Rh thermal ALD process RhCl3/CH3CH2I/H2 on Rh(111), doses: 10 Pa for 2 s then 100 Pa for 10 s then 100 Pa for 10 s, with 5 s purges by a mean-field microkinetic model on r2SCAN+rVV10//rev-vdW-DF2 (worse than guessing on published processes) (remark: this model missed its lab check; the slab's lower magnetic state isn't used) -> lower limit of the ALD temperature window (scanned from 50 to 400 °C) 150 °C, highest temperature of the ALD window, scanned from 50 to 400 °C 325 °C
Mo-on-Mo(110) thermal ALD (Mo(C6H5CH3)2 → O3), doses: 10 Pa for 2 s then 100 Pa for 10 s, with 5 s purges by a mean-field microkinetic model on rev-vdW-DF2 (worse than guessing on published processes) (remark: this model missed its lab check; depends on steps whose barriers are unknown; the model has no sink for the precursor's carbon, so any that stays limits growth; saturation is unsure, as dense layers rebuild the surface; rests on which adsorbates are assumed to crowd each other; the precursor may go on decomposing, so the real window may end far lower; the film may be impure) -> lower limit of the ALD temperature window (scanned from 50 to 400 °C) 375 °C
Ru thermal ALD process Ru(CO)5/O3/H2 on Ru(0001), doses: 10 Pa for 2 s then 100 Pa for 10 s then 100 Pa for 10 s, with 5 s purges by a mean-field microkinetic model on optB88-vdW//rev-vdW-DF2 (worse than guessing on published processes) (remark: this model missed its lab check; the model has no sink for the precursor's carbon, so any that stays limits growth) -> lower limit of the ALD temperature window (scanned from 50 to 400 °C) 50 °C
ABC-type thermal ALD of Ir on Ir(111) (A = IrCp(CO)2, B = O3, C = H2), doses: 10 Pa for 2 s then 100 Pa for 10 s then 100 Pa for 10 s, with 5 s purges by a mean-field microkinetic model on rev-vdW-DF2 (worse than guessing on published processes) (remark: this model missed its lab check; the precursor already loosens a ligand as it lands; the model has no sink for the precursor's carbon, so any that stays limits growth; the precursor may go on decomposing, so the real window may end far lower; the film may be impure; near this end, the cycles swing, perhaps falsely, and their mean is taken) -> lower limit of the ALD temperature window (scanned from 50 to 400 °C) 175 °C